Computed values

r²SCAN run on CsKSr2STe2 in Cm (remark: doubtful: the cell and its end members may not have kept one structure) finished: formation energy referenced to the C2/m phases of Cs₂Sr₂STe₂ and K₂Sr₂STe₂ = 12.08 meV/atom